Computed values

Q: What does r2SCAN with HSE06 band edges give for a Co-for-La substitution in hexagonal La2O3 (chemical potentials referenced to the elemental phases) (remark: not checked against measurements)?
A: The formation energy for EF in the middle of the band gap is 6.85 eV and the energetically most favorable charge state, Fermi level halfway between VBM and CBM is -1 e.

Q: What does rev-vdW-DF2 with HSE06 band edges give for the Ru interstitial in ZnMgSe2 (space group P-4m2, No. 115) (ordered compound, μi set to the pure elements) (remark: a lower state may be missing; not checked against measurements)?
A: The formation energy for EF in the middle of the band gap is 3.41 eV and the energetically most favorable charge state, Fermi level halfway between VBM and CBM is 1 e.

Q: What does DFT-HSE06 give for Cd on Ga's site in alpha-Ga2O3 (space group R-3c) (with the pure elements as reservoirs) (remark: not checked against measurements)?
A: The formation energy for EF in the middle of the band gap is 3.77 eV, the energetically most favorable charge state, Fermi level halfway between VBM and CBM is -1 e and the formation energy at the VBM for charge state -1 is 6.09 eV.

Task: estimate the DFT-HSE06 result for the Ag interstitial in monoclinic As2Se3 (space group P21/c, No. 14) (chemical potentials referenced to the elemental phases) (remark: a lower state may be missing; not checked against measurements).
Answer: formation energy for EF in the middle of the band gap 0.35 eV, energetically most favorable charge state, Fermi level halfway between VBM and CBM 1 e, formation energy at the VBM for charge state +1 -0.67 eV and formation energy at the VBM for charge state -1 2.84 eV

Task: estimate the rev-vdW-DF2 with HSE06 band edges result for a Si-for-Sb substitution in BiSbTe3 (space group P2/m, No. 10) (ordered compound, μi set to the pure elements) (remark: an unsure finite-size correction; not checked against measurements).
Answer: formation energy for EF in the middle of the band gap 0.65 eV and energetically most favorable charge state, Fermi level halfway between VBM and CBM -1 e

Q: What does r2SCAN with HSE06 band edges give for the Pt interstitial in Al7GaN8 (space group Cm, No. 8) (ordered compound, μi set to the pure elements) (remark: a lower state may be missing; not converged with the cell's size; not checked against measurements)?
A: The formation energy for EF in the middle of the band gap is 7.73 eV and the energetically most favorable charge state, Fermi level halfway between VBM and CBM is 0.00 e.

Q: What does r2SCAN+rVV10 with HSE06 band edges give for an Y-for-Ga substitution in AlGaSb2 (space group P-4m2, No. 115) (ordered compound, μi set to the pure elements) (remark: not checked against measurements)?
A: The formation energy for EF in the middle of the band gap is -0.25 eV and the energetically most favorable charge state, Fermi level halfway between VBM and CBM is 0.00 e.

Q: What does DFT-HSE06 give for the W interstitial in AlGa3P4 (space group P-43m, No. 215) (ordered compound, μi set to the pure elements) (remark: a lower state may be missing; a hybrid suits this metal reservoir poorly; not checked against measurements)?
A: The formation energy for EF in the middle of the band gap is 4.72 eV, the energetically most favorable charge state, Fermi level halfway between VBM and CBM is 1 e, the formation energy at the VBM for charge state +3 is 2.93 eV, the formation energy at the VBM for charge state +2 is 2.98 eV, the formation energy at the VBM for charge state +1 is 3.57 eV and the formation energy at the VBM for charge state 0 is 4.74 eV.